First-principles data

1. Mg₆RhSn₂ [P6̄2m, #189], 119Sn Mössbauer spectroscopy: DFT-r2SCAN Sn Mössbauer isomer shift with respect to CaSnO₃ or SnO₂ 2.13 mm/s, quadrupolar splitting for Sn -1.82 mm/s, EFG tensor eigenvalue V_zz for Sn 21.9 ×10²¹ V/m², electric field gradient asymmetry η at the tin nucleus 0.00
2. YCuSn [Pnma, #62], 119Sn Mössbauer spectroscopy: DFT-r2SCAN Sn Mössbauer isomer shift with respect to CaSnO₃ or SnO₂ 1.63 mm/s, quadrupolar splitting for Sn -0.50 mm/s, EFG tensor eigenvalue V_zz for Sn 6.00 ×10²¹ V/m², electric field gradient asymmetry η at the tin nucleus 0.26
3. Tl2HgSnSe4 [I-42m], 119Sn Mössbauer spectrum: r2SCAN+rVV10 Sn Mössbauer isomer shift with respect to CaSnO₃ or SnO₂ 1.62 mm/s, quadrupolar splitting for Sn 0.11 mm/s, EFG tensor eigenvalue V_zz for Sn -1.27 ×10²¹ V/m², electric field gradient asymmetry η at the tin nucleus 0.00
4. K₂TlSnCl₅ [Cmc2₁, #36], 119Sn Mössbauer spectroscopy: r2SCAN+rVV10 Sn Mössbauer isomer shift with respect to CaSnO₃ or SnO₂ 3.93 mm/s, quadrupolar splitting for Sn 0.86 mm/s, EFG tensor eigenvalue V_zz for Sn -9.97 ×10²¹ V/m², electric field gradient asymmetry η at the tin nucleus 0.50